Computed values

Calculations on a carbon–silicon defect pair (C$_{\mathrm{O}}$–Si$_{\mathrm{Hf}}$) in monoclinic HfO$_2$ in P2$_1$/c (O site with 4 Hf ligands, mean bond length 2.20 Å, net spin moment 0 μB when the charge is +2 and 1 μB when it is +1, metastable geometry at charge +2) with HSE06 (remark: it has rearranged away from the named sites; one charge is never the lowest (negative U); the host also self-traps holes; such energies were too low in their lab check) yield a vertical emission energy for radiative hole capture at charge state +1 of 1.14 eV and a vertical hole photoionization energy of the defect in charge state +2 of 3.65 eV.